single In atom adsorbed on monolayer MoS₂
functional: rev-vdW-DF2
remark: the same calculation in r2SCAN+rVV10 missed its lab check on metal adatoms
Eb of the adatom relative to the free atom (negative = bound): -1.291 eV